Calculated properties

r2SCAN+rVV10 run on w-Zn0.67Mg0.33O(0001) capacitor (Pd(111) electrodes, shorted, V = 0), 8 cation monolayers, alloy ordered with zigzag chains of the minor cation, misfit taken up by straining the fcc Pd, atomically abrupt interfaces, no domain walls, numbering starts at the interface with negative polarization charge (remark: not checked against measurements) finished: mean net Bader charge on the cations of cation layer 7 = 1.40 e, mean net Bader charge on the cations of cation layer 8 = 1.28 e
r2SCAN+rVV10 run on AlN(0001) surface with three F atoms per four surface Al atoms, surface Al atom (bonded to F and 3 N; 1.7 Å below the adsorbate-free surface's top heavy atom; one of 2 alike) beside reacted HBr (split into Br (on Al) and H (on F)), coverage 1.00 × 10¹⁴ cm⁻² (remark: the slab has an unscreened polarization field; other products may be lower) finished: Al–F bond length = 1.66 Å, shortest Al–N bond length = 1.89 Å, d_max(Al–N) = 1.92 Å
PBEsol ΔSCF on r2SCAN+rVV10 geometries run on pristine Si0.5Ge0.5(100) with buckled dimers in a p(2×2) arrangement, surface Ge atom (bonded to 2 Si and Ge, and to Zr of the adsorbate; 0.2 Å below the adsorbate-free surface's top heavy atom; one of 2 alike) beside intact adsorbed ZrCl4, coverage 0.82 × 10¹⁴ cm⁻² (remark: its lab check passed, but had no case like this; one random arrangement of the alloy; a 3p hole stands in for the 3d one) finished: Ge 3d5/2 BE (vs. E_vac of the adsorbate-free surface, one-point calibration to experiment) = 33.51 eV, Ge 3d5/2 binding energy shift relative to the substrate peak = -0.41 eV
B2GP-PLYP-D3(BJ)//ωB97X-D3(BJ) run on the gas-phase ion-pair formation e⁻ + ScCl2(NEt2) → ScCl(NEt2)⁺ + Cl⁻ + e⁻ (remark: not checked against measurements) finished: thermochemical threshold E_th(0 K) = 7.54 eV